dimerized (100) surface of Si0.5Ge0.5 with (2×1) periodicity and one chlorine atom adsorbed on each dimer atom, Al atom (in CH3AlCl; bonded to C and Cl, and to 2 Cl of the surface) of reacted AlMe2Cl (split into CH3AlCl2 (with Cl from the slab, on Cl) and CH3 (on Si)), adsorbate coverage of 0.82 per nm² by HSE06 ΔSCF on r2SCAN+rVV10 geometries (remark: its lab check passed, but had no case like this; one random arrangement of the alloy; its calibration, in a metal, may not carry over; other products may be lower) -> Al 2p3/2 BE (vs. E_vac of the adsorbate-free surface, one-point calibration to experiment) 79.73 eV
bare, unpassivated (10-10) AlN, surface Al atom (bonded to 3 N; 2.8 Å below the adsorbate-free surface's top heavy atom) beside intact adsorbed BF3, adsorbate coverage of 1.08 per nm² by HSE06 ΔSCF on r2SCAN+rVV10 geometries (remark: its lab check passed, but had no case like this; its calibration, in a metal, may not carry over; at best metastable, as a reacted form is lower; a bond of the surface opens) -> Al 2p3/2 BE (vs. E_vac of the adsorbate-free surface, one-point calibration to experiment) 78.55 eV
uncovered (111) face of aluminum, surface Al atom (bonded to 8 Al, and to W of the adsorbate; 0.1 Å below the adsorbate-free surface's top heavy atom) beside the adsorbed product of the step WCl4* → WCl3* + Cl* (earlier: WCl5 dissociates at its bond to Cl), adsorbate coverage of 0.91 per nm² by RPBE ΔSCF on r2SCAN+rVV10 geometries (remark: its lab check passed, but had no case like this; the product may have lower forms) -> BE(Al 2p3/2) relative to the Fermi edge with single-line experimental calibration 72.31 eV, Al 2p3/2 binding energy shift relative to the substrate peak -0.33 eV
bare, unpassivated (110) NiAl, surface Al atom (bonded to 6 Ni and 3 Al, and to Cl of the adsorbate; 0.1 Å above the adsorbate-free surface's top heavy atom) beside intact adsorbed WOCl4, adsorbate coverage of 1.08 per nm² by RPBE ΔSCF on r2SCAN+rVV10 geometries (remark: its lab check passed, but had no case like this; partly dissociated, with a bond stretched by over 18%; its calibration, in a metal, may not carry over) -> BE(Al 2p3/2) relative to the Fermi edge with single-line experimental calibration 72.90 eV